Simulation summary

When BSb [F-43m] is calculated with MS2, the cell volume per atom is 18 Å³/atom.